Calculated properties

crystal  space group  system  functional  remark  energy of substitution [eV]
Zr₃CN₂  P6̄m2, #187  O_{C} defect, 1 in every 6 substituted  DFT-r2SCAN  -  -4.50
AlB₂  P6/mmm, #191  Ti_{Al} defect, 1 in every 24 substituted  r2SCAN+SOC  doubtful  -2.85
Ca₆As₃O₂  Fmmm, #69  Ge_{As} defect (8-fold site), 1 in every 9 substituted  DFT-HSE06  doubtful: it includes the strain energy of another functional's geometry  2.44
ordered In₀.₇₅Ga₀.₂₅Se₀.₇₅S₀.₂₅  -  Pb_{Ga} defect in a sheet, 1 in every 4 substituted  DFT-PBEsol  -  1.28
PdNiGa  P4/nmm  Zn substituting for Pd, 1 in 8  DFT-r2SCAN  doubtful  0.69
AlZr₆Te₂  P31m, #157  P_{Te} defect, 1 in every 6 substituted  r2SCAN+SOC  -  -1.11
ordered Cd₀.₂Zn₀.₈O  I4̄m2, #119  Bi_{Cd} defect, 1 in every 5 substituted  rev-vdW-DF2  doubtful: it includes the strain energy of another functional's geometry  0.80
PtSrBaO₃  C2/m, #12  P_{O} defect (site 2 of 3), 1 in every 18 substituted  DFT-HSE06  doubtful: the cell isn't fully relaxed  4.66
Ga₃AuTi₄  P4/mmm, #123  Ge_{Ga} defect (site 2 of 2), 1 in every 12 substituted  PET-OMat-S (machine-learned potential)  -  -0.05
Heusler AlRu₂Nb  -  Cd_{Ru} defect, 1 in every 16 substituted  N12  -  2.94
IrLa  P6₃/mmc, #194  Sr_{La} defect, 1 in every 16 substituted  DFT-HSE06  -  1.67
C54-TiSi₂  -  Sn_{Ti} defect, 1 in every 12 substituted  DFT-HSE06  doubtful: it includes the strain energy of another functional's geometry  5.25
Ni₄SrO₈  R3̄m, #166  Ge_{O} defect (site 2 of 2), 1 in every 16 substituted  vdW-DF2  doubtful: it includes the strain energy of another functional's geometry  -0.26
Ta  Im-3m  Y substituting for Ta, 1 in 32  rev-vdW-DF2  doubtful: it includes the strain energy of another functional's geometry  1.85
PdScSi  Pnma, #62  Ge_{Si} defect, 1 in every 8 substituted  SOGGA  doubtful: it includes the strain energy of another functional's geometry  0.21
Cu₂AuSbS₄  I4̄2m, #121  Ni_{Au} defect, 1 in every 4 substituted  DFT-HSE06  doubtful: it includes the strain energy of another functional's geometry  0.31
GaCo₂Zr₅  I4/mcm, #140  Li_{Ga} defect, 1 in every 4 substituted  r2SCAN+SOC  -  2.27
ThCs₂Cl₆  Fm3̄m, #225  K_{Cs} defect, 1 in every 8 substituted  SevenNet-l3i5+D3(BJ) (machine-learned potential)  -  0.43
Bi₃Ag₂Au₃  P6₃/mcm, #193  In_{Ag} defect, 1 in every 8 substituted  r2SCAN+SOC  doubtful: it includes the strain energy of another functional's geometry  -0.18
Rh₅NbZr₆  C2/m, #12  Sc_{Zr} defect (next to 2 Nb and 6 Rh), 1 in every 12 substituted  DFT-r2SCAN  -  -0.25
Ti4NbAl5  Cm  Cd substituting for Al (next to 6 Al, 2 Nb and 4 Ti), 1 in 15  DFT-r2SCAN  -  0.98
HgCu₂I₄  P4̄2m, #111  Br_{I} defect, 1 in every 16 substituted  DFT-PBEsol  -  -0.10
PbCsCO₃F  P6̄m2, #187  Si_{C} defect, 1 in every 6 substituted  DFT-HSE06  doubtful: the cell's symmetry or starting geometry may have kept it from a lower structure  -1.45
In₃AuPd₁₂  P4/mmm, #123  Pb_{In} defect (site 2 of 2), 1 in every 6 substituted  PET-MAD-S 1.6 (machine-learned potential)  -  0.68